Calculated properties

Within r2SCAN, La2ScIr4As3 in P-4m2 is found to have a mean Bader basin volume (La) of 20.2 Å³, a mean Bader basin volume (Sc) of 10.6 Å³, a mean Bader basin volume (Ir) of 21.8 Å³ and a mean Bader basin volume (As) of 17.4 Å³.

Within r2SCAN+rVV10, tetragonal IrRb2Br2Cl4 in I4/mmm is found to have a mean Bader basin volume (Rb) of 26.5 Å³, a mean Bader basin volume (Ir) of 14.6 Å³, a mean Bader basin volume (Br) of 32.5 Å³ and a mean Bader basin volume (Cl) of 28.5 Å³.

monoclinic Bi2La4N2S in C2/m was studied in r2SCAN+rVV10, where its mean Bader basin volume (La) equals 23.2 Å³, its mean Bader basin volume (Bi) equals 47.7 Å³, its mean Bader basin volume (N) equals 17.1 Å³ and its mean Bader basin volume (S) equals 26.6 Å³.

Within r2SCAN, tetragonal IrCaGe in P4/nmm is found to have a mean Bader basin volume (Ca) of 14.7 Å³, a mean Bader basin volume (Ir) of 21.1 Å³ and a mean Bader basin volume (Ge) of 24.9 Å³.

orthorhombic MgLaCsTe3 in Cmcm was studied in r2SCAN+rVV10, where its mean Bader basin volume (Cs) equals 40.9 Å³, its mean Bader basin volume (La) equals 23.5 Å³, its mean Bader basin volume (Mg) equals 7.4 Å³ and its mean Bader basin volume (Te) equals 55.6 Å³.

monoclinic Pu5Cr2S12 in C2/m was studied in r2SCAN, where its mean Bader basin volume (Cr) equals 9.5 Å³, its mean Bader basin volume (Pu) equals 19.6 Å³ and its mean Bader basin volume (S) equals 26.1 Å³.

Within r2SCAN, orthorhombic Au6CuCa3Ge4 in Imm2 is found to have a mean Bader basin volume (Ca) of 13.3 Å³, a mean Bader basin volume (Cu) of 13.0 Å³, a mean Bader basin volume (Au) of 23.6 Å³ and a mean Bader basin volume (Ge) of 19.6 Å³.

Within r2SCAN+rVV10, monoclinic C5HN9O4 in P21/c is found to have a mean Bader basin volume (C) of 7.1 Å³, a mean Bader basin volume (H) of 2.3 Å³, a mean Bader basin volume (O) of 16.4 Å³ and a mean Bader basin volume (N) of 12.4 Å³.

AuCu3-type Sn3U was studied in r2SCAN, where its mean Bader basin volume (U) equals 23.1 Å³ and its mean Bader basin volume (Sn) equals 26.3 Å³.

Within r2SCAN, tetragonal Zn5PdIr2Mg2 in P4/mbm is found to have a mean Bader basin volume (Mg) of 6.1 Å³, a mean Bader basin volume (Ir) of 25.6 Å³, a mean Bader basin volume (Pd) of 19.8 Å³ and a mean Bader basin volume (Zn) of 14.7 Å³.

cubic SnZnLi2 in Fm-3m was studied in r2SCAN, where its mean Bader basin volume (Li) equals 3.5 Å³, its mean Bader basin volume (Zn) equals 23.4 Å³ and its mean Bader basin volume (Sn) equals 36.5 Å³.

monoclinic RhLaSi in P21/c was studied in r2SCAN, where its mean Bader basin volume (La) equals 22.2 Å³, its mean Bader basin volume (Rh) equals 22.7 Å³ and its mean Bader basin volume (Si) equals 19.1 Å³.

Within r2SCAN, orthorhombic In2BaGe2 in Pnma is found to have a mean Bader basin volume (Ba) of 30.0 Å³, a mean Bader basin volume (In) of 25.7 Å³ and a mean Bader basin volume (Ge) of 30.4 Å³.

Within r2SCAN, orthorhombic TiHf3Ba4O12 in Amm2 is found to have a mean Bader basin volume (Ba) of 21.9 Å³, a mean Bader basin volume (Hf) of 9.7 Å³, a mean Bader basin volume (Ti) of 7.3 Å³ and a mean Bader basin volume (O) of 13.4 Å³.

Within r2SCAN, orthorhombic Co5CaP3 in Cmcm is found to have a mean Bader basin volume (Ca) of 12.7 Å³, a mean Bader basin volume (Co) of 11.0 Å³ and a mean Bader basin volume (P) of 15.4 Å³.

triclinic ZrCrO4 in P1 was studied in r2SCAN+U, where its mean Bader basin volume (Cr) equals 6.7 Å³, its mean Bader basin volume (Zr) equals 10.3 Å³ and its mean Bader basin volume (O) equals 12.4 Å³.